Computed values

amorphous Al2O3 with 7.2 F per nm², surface Al atom (bonded to F and 3 O; 1.6 Å below the adsorbate-free surface's top heavy atom) beside intact adsorbed AlCl3, coverage 0.90 per nm² by r2SCAN ΔSCF on r2SCAN+rVV10 geometries (remark: its lab check passed, but had no case like this; one small patch, and a learned potential made the glass; the surface is metastable, as it has a lower form; its calibration, in a metal, may not carry over; a bond of the surface opens) => E<sub>B</sub>(Al 2p3/2) (adsorbate-free surface E<sub>vac</sub> = 0, calibrated to one experimental line) 81.00 eV